DFT results

Formula	Symmetry	Theory	Minimum direct energy gap less the fundamental gap with the dielectric-dependent hybrid DD-r²SCANH [eV]
tetragonal Cu$_{4}$TiS$_{4}$	I-42m, #121	DD-r²SCANH with spin-orbit coupling	0.31
cubic Lu$_{2}$Ge$_{2}$O$_{7}$	-	DD-r²SCANH with spin-orbit coupling	0.19
orthorhombic LuYAg$_{2}$S$_{4}$	Imm2, #44	DD-r²SCANH with spin-orbit coupling	1.41
orthorhombic NbSF$_{3}$	Imm2, #44	DD-r²SCANH with spin-orbit coupling	0.02
monoclinic Cs$_{2}$SiAsP	C2/m, #12	DD-r²SCANH with spin-orbit coupling	0.36
Pb2CdTeO6	R-3	DD-r²SCANH with spin-orbit coupling	0.74
orthorhombic P$_{2}$O$_{5}$	Fdd2, #43	DD-r²SCANH	0.00
h-BN	P6$_{3}$/mmc, #194	DD-r²SCANH	0.51
AgScS2	P-3m1	DD-r²SCANH with spin-orbit coupling	0.34
rhombohedral CaZrO$_{3}$	R3c, #161	DD-r²SCANH with spin-orbit coupling	0.10
hexagonal RbCd(CO$_{3}$)F	P-6m2, #187	DD-r²SCANH with spin-orbit coupling	0.00
SrTiSiO5	C2/c	DD-r²SCANH with spin-orbit coupling	0.09
tetragonal Sr$_{2}$ZnO$_{2}$Cl$_{2}$	I4/mmm, #139	DD-r²SCANH with spin-orbit coupling	1.64
CaMgGe2O6	R3	DD-r²SCANH with spin-orbit coupling	0.24
orthorhombic HfSnO$_{4}$	Cmmm, #65	DD-r²SCANH with spin-orbit coupling	0.00
tetragonal CdO	P4$_{2}$/mnm, #136	DD-r²SCANH with spin-orbit coupling	0.00